Computed values

Cu₂HgSiSe₄ (space group I4̄) (at 2 GPa) was studied in PBE+D3, where its calculated smallest direct gap equals 0.293 eV.